{"formula": "gaseous ZnH(OiPr)", "case": "name: hydrido(isopropoxo)zinc", "xc": "binary-encounter-Bethe (BEB) theory on Hartree-Fock orbitals with an ωB97M-V threshold", "remark": "not checked against measurements", "electron-impact ionisation rate coefficient for Maxwellian electrons at kT = 2 eV [m³/s]": 2.3e-16, "electron-impact ionisation rate coefficient for Maxwellian electrons at kT = 3 eV [m³/s]": 2e-15, "electron-impact ionisation rate coefficient for Maxwellian electrons at kT = 5 eV [m³/s]": 1.4e-14}
{"formula": "gaseous Mo(O2CH)3", "case": "name: tris(formato)molybdenum", "xc": "binary-encounter-Bethe (BEB) theory on G0W0 levels//ωB97X-D3(BJ)", "remark": "not checked against measurements", "electron-impact ionisation rate coefficient for Maxwellian electrons at kT = 2 eV [m³/s]": 3.7e-16, "electron-impact ionisation rate coefficient for Maxwellian electrons at kT = 3 eV [m³/s]": 3.1e-15, "electron-impact ionisation rate coefficient for Maxwellian electrons at kT = 5 eV [m³/s]": 2.1e-14, "electron-impact ionisation rate coefficient for Maxwellian electrons at kT = 10 eV [m³/s]": 1.2e-13}
{"formula": "gaseous FeCp(CO)2", "case": "name: dicarbonyl(cyclopentadienyl)iron", "xc": "binary-encounter-Bethe (BEB) theory on Hartree-Fock orbitals with an ωB97M-V threshold", "remark": "not checked against measurements", "electron-impact ionisation rate coefficient for Maxwellian electrons at kT = 2 eV [m³/s]": 6.8e-16, "electron-impact ionisation rate coefficient for Maxwellian electrons at kT = 3 eV [m³/s]": 4.1e-15}
{"formula": "gaseous Y(SH)", "case": "name: (sulfanyl)yttrium", "xc": "binary-encounter-Bethe (BEB) theory on G0W0 levels//ωB97X-D3(BJ)", "remark": "not checked against measurements", "electron-impact ionisation rate coefficient for Maxwellian electrons at kT = 2 eV [m³/s]": 2.9e-15, "electron-impact ionisation rate coefficient for Maxwellian electrons at kT = 3 eV [m³/s]": 1.2e-14, "electron-impact ionisation rate coefficient for Maxwellian electrons at kT = 5 eV [m³/s]": 4.3e-14, "electron-impact ionisation rate coefficient for Maxwellian electrons at kT = 10 eV [m³/s]": 1.3e-13}
{"formula": "gaseous GaH(NEtMe)", "case": "name: (ethylmethylamido)hydridogallium", "xc": "binary-encounter-Bethe (BEB) theory on G0W0 levels//ωB97X-D3(BJ)", "remark": "not checked against measurements", "electron-impact ionisation rate coefficient for Maxwellian electrons at kT = 2 eV [m³/s]": 7.2e-16, "electron-impact ionisation rate coefficient for Maxwellian electrons at kT = 3 eV [m³/s]": 4.5e-15, "electron-impact ionisation rate coefficient for Maxwellian electrons at kT = 5 eV [m³/s]": 2.4e-14, "electron-impact ionisation rate coefficient for Maxwellian electrons at kT = 10 eV [m³/s]": 1.1e-13}
{"formula": "gaseous Cr(CO)5(N2)", "case": "name: pentacarbonyl(dinitrogen)chromium", "xc": "binary-encounter-Bethe (BEB) theory on Hartree-Fock orbitals with an ωB97M-V threshold", "remark": "not checked against measurements; its ionization threshold is unsure", "electron-impact ionisation rate coefficient for Maxwellian electrons at kT = 2 eV [m³/s]": 5.5e-16, "electron-impact ionisation rate coefficient for Maxwellian electrons at kT = 3 eV [m³/s]": 3.2e-15, "electron-impact ionisation rate coefficient for Maxwellian electrons at kT = 5 eV [m³/s]": 1.8e-14, "electron-impact ionisation rate coefficient for Maxwellian electrons at kT = 10 eV [m³/s]": 9.9e-14}
{"formula": "gaseous IrO(OH)", "case": "name: hydroxooxoiridium", "xc": "binary-encounter-Bethe (BEB) theory on G0W0 levels//ωB97X-D3(BJ)", "remark": "not checked against measurements", "electron-impact ionisation rate coefficient for Maxwellian electrons at kT = 2 eV [m³/s]": 3e-16, "electron-impact ionisation rate coefficient for Maxwellian electrons at kT = 3 eV [m³/s]": 2.3e-15, "electron-impact ionisation rate coefficient for Maxwellian electrons at kT = 5 eV [m³/s]": 1.4e-14, "electron-impact ionisation rate coefficient for Maxwellian electrons at kT = 10 eV [m³/s]": 6.7e-14}
{"formula": "gaseous SiMe2(SiMe3)", "case": "name: dimethyl(trimethylsilyl)silicon", "xc": "binary-encounter-Bethe (BEB) theory on G0W0 levels//ωB97X-D3(BJ)", "remark": "not checked against measurements", "electron-impact ionisation rate coefficient for Maxwellian electrons at kT = 2 eV [m³/s]": 1.1e-15, "electron-impact ionisation rate coefficient for Maxwellian electrons at kT = 3 eV [m³/s]": 6.9e-15, "electron-impact ionisation rate coefficient for Maxwellian electrons at kT = 5 eV [m³/s]": 3.9e-14, "electron-impact ionisation rate coefficient for Maxwellian electrons at kT = 10 eV [m³/s]": 1.9e-13}
{"formula": "gaseous Nb(vinyl)F4", "case": "name: tetrafluoro(vinyl)niobium", "xc": "binary-encounter-Bethe (BEB) theory on G0W0 levels//ωB97X-D3(BJ)", "remark": "not checked against measurements", "electron-impact ionisation rate coefficient for Maxwellian electrons at kT = 2 eV [m³/s]": 1.2e-16, "electron-impact ionisation rate coefficient for Maxwellian electrons at kT = 3 eV [m³/s]": 1.3e-15, "electron-impact ionisation rate coefficient for Maxwellian electrons at kT = 5 eV [m³/s]": 1.1e-14, "electron-impact ionisation rate coefficient for Maxwellian electrons at kT = 10 eV [m³/s]": 7e-14}
{"formula": "gaseous AlF2Cl", "case": "name: chlorodifluoroaluminium", "xc": "binary-encounter-Bethe (BEB) theory on G0W0 levels//ωB97X-D3(BJ)", "remark": "not checked against measurements", "electron-impact ionisation rate coefficient for Maxwellian electrons at kT = 2 eV [m³/s]": 5.1e-17, "electron-impact ionisation rate coefficient for Maxwellian electrons at kT = 3 eV [m³/s]": 6.7e-16, "electron-impact ionisation rate coefficient for Maxwellian electrons at kT = 5 eV [m³/s]": 6.2e-15, "electron-impact ionisation rate coefficient for Maxwellian electrons at kT = 10 eV [m³/s]": 4.1e-14}
{"formula": "gaseous InO2", "case": "name: indium dioxide", "xc": "binary-encounter-Bethe (BEB) theory on Hartree-Fock orbitals with an ωB97M-V threshold", "remark": "not checked against measurements", "electron-impact ionisation rate coefficient for Maxwellian electrons at kT = 2 eV [m³/s]": 1.8e-16, "electron-impact ionisation rate coefficient for Maxwellian electrons at kT = 3 eV [m³/s]": 1.4e-15, "electron-impact ionisation rate coefficient for Maxwellian electrons at kT = 5 eV [m³/s]": 8.7e-15, "electron-impact ionisation rate coefficient for Maxwellian electrons at kT = 10 eV [m³/s]": 4.4e-14}
{"formula": "gaseous Zr(GeH3)Cl3", "case": "name: trichloro(germyl)zirconium", "xc": "binary-encounter-Bethe (BEB) theory on G0W0 levels//ωB97X-D3(BJ)", "remark": "not checked against measurements", "electron-impact ionisation rate coefficient for Maxwellian electrons at kT = 2 eV [m³/s]": 4.6e-16, "electron-impact ionisation rate coefficient for Maxwellian electrons at kT = 3 eV [m³/s]": 4.2e-15, "electron-impact ionisation rate coefficient for Maxwellian electrons at kT = 5 eV [m³/s]": 2.8e-14, "electron-impact ionisation rate coefficient for Maxwellian electrons at kT = 10 eV [m³/s]": 1.5e-13}
{"formula": "gaseous SeF3", "case": "name: selenium trifluoride", "xc": "binary-encounter-Bethe (BEB) theory on G0W0 levels//ωB97X-D3(BJ)", "remark": "not checked against measurements", "electron-impact ionisation rate coefficient for Maxwellian electrons at kT = 2 eV [m³/s]": 4e-17, "electron-impact ionisation rate coefficient for Maxwellian electrons at kT = 3 eV [m³/s]": 4.9e-16, "electron-impact ionisation rate coefficient for Maxwellian electrons at kT = 5 eV [m³/s]": 4.7e-15, "electron-impact ionisation rate coefficient for Maxwellian electrons at kT = 10 eV [m³/s]": 3.3e-14}
{"formula": "gaseous TiF2(NH2)", "case": "name: amidodifluorotitanium", "xc": "binary-encounter-Bethe (BEB) theory on G0W0 levels//ωB97X-D3(BJ)", "remark": "not checked against measurements", "electron-impact ionisation rate coefficient for Maxwellian electrons at kT = 2 eV [m³/s]": 1.7e-16, "electron-impact ionisation rate coefficient for Maxwellian electrons at kT = 3 eV [m³/s]": 1.3e-15, "electron-impact ionisation rate coefficient for Maxwellian electrons at kT = 5 eV [m³/s]": 9e-15, "electron-impact ionisation rate coefficient for Maxwellian electrons at kT = 10 eV [m³/s]": 5e-14}
{"formula": "gaseous Hf(SiH3)4", "case": "name: tetrakis(silyl)hafnium", "xc": "binary-encounter-Bethe (BEB) theory on G0W0 levels//ωB97X-D3(BJ)", "remark": "not checked against measurements", "electron-impact ionisation rate coefficient for Maxwellian electrons at kT = 2 eV [m³/s]": 1.1e-15, "electron-impact ionisation rate coefficient for Maxwellian electrons at kT = 3 eV [m³/s]": 8e-15, "electron-impact ionisation rate coefficient for Maxwellian electrons at kT = 5 eV [m³/s]": 4.7e-14, "electron-impact ionisation rate coefficient for Maxwellian electrons at kT = 10 eV [m³/s]": 2.1e-13}
{"formula": "gaseous NiI2", "case": "name: nickel diiodide", "xc": "binary-encounter-Bethe (BEB) theory on G0W0 levels//ωB97X-D3(BJ)", "remark": "not checked against measurements", "electron-impact ionisation rate coefficient for Maxwellian electrons at kT = 2 eV [m³/s]": 6.3e-16, "electron-impact ionisation rate coefficient for Maxwellian electrons at kT = 3 eV [m³/s]": 4.7e-15, "electron-impact ionisation rate coefficient for Maxwellian electrons at kT = 5 eV [m³/s]": 2.7e-14, "electron-impact ionisation rate coefficient for Maxwellian electrons at kT = 10 eV [m³/s]": 1.2e-13}